Calculations on rhombohedral Mg2FeCo3 [#166] with rev-vdW-DF2 yield a near-Fermi-level density of states (DOS, window half-width ≈ 0.4 eV) of 1.115 states/eV per atom, a DOS spin polarization near E_F of -48.68 % and a highest spin magnetic moment among all atomic sites of 2.315 Bohr magnetons.

With GGA-PBEsol, we obtain for monoclinic Cs4CrSe3S [#8] an average volume per atom of 38.1 A^3/atom.

With r2SCAN+D3(BJ)-ATM, we obtain for substitutional vanadium on the molybdenum site in a sheet of MoTe2 (1 in 12) a WF of 5.07 eV.

With r²SCAN, we obtain for NiSbAs [Pmn21] a unit-cell parameter a of 3.734 Å, a lattice constant b of 4.936 Å and a cell parameter along the c axis of 6.055 Å.

Calculations on Sc2Pt9Ni [P4/mmm] with HLE17 yield a near-Fermi-level density of states (DOS, window half-width ≈ 0.4 eV) of 0.932 states/eV per atom.

Calculations on a neutral W-on-Zn antisite in W2Ir3Zn [P4/mmm] (24-atom cell) with r²SCAN yield an average outward movement of the atoms coordinating the defect site of -0.007 Å and a maximum host-atom displacement Δr_max of 0.070 Å.

With r2SCAN+D3(BJ)-ATM, we obtain for Zn substituting for Cd (site 4 of 4) in Cd4HgSeTe4 [Cm] (1 in 12) a substitution energy of -0.01 eV.

Calculations on orthorhombic SrPdAg [#74] with PET-OMat-S (machine-learned potential) yield an average volume per atom of 22.4 A^3/atom.

Calculations on rhombohedral Ni3AuSb8(0001) [#148] (7.3 Å film) with PET-OMat-S (machine-learned potential) yield a surface formation energy of 0.89 J m⁻².

Calculations on triclinic Sr4Ca6Pd3Ir [#1] with PET-MAD-S 1.6 (machine-learned potential) yield an average volume per atom of 31.7 A^3/atom.

With HISS, we obtain for Au_{Rh} in triclinic Rh2Pd13 [#2] (1 in 4) a near-Fermi-level density of states (DOS, window half-width ≈ 0.4 eV) of 0.422 states/eV per atom and a DOS spin polarization near E_F of -62.35 %.

Calculations on TaWMo3 [I4mm] with r²SCAN yield a unit-cell parameter a of 3.175 Å and a cell parameter along the c axis of 15.97 Å.

With GGA-PBEsol, we obtain for rhombohedral ordered In0.4Ga0.6P0.2Sb0.8 [#160] a theoretical band-gap energy of 0.00 eV.

Calculations on tetragonal Ti3GaN(1 0 0) [#127] (11.3 Å film) with PET-OMat-S (machine-learned potential) yield a surface formation energy of 1.90 J m⁻².

Calculations on tetragonal Sc5Sb4S(0 0 1) [#139] (14.2 Å film) with GGA-PBEsol yield a near-Fermi-level density of states (DOS, window half-width ≈ 0.2 eV) of 0.294 states/eV per atom.

With GGA-PBEsol, we obtain for neutral V_{Ca} in tetragonal Ca2AuGa [#123] (32-atom cell, from the pure elements) a ΔE_f of 1.34 eV.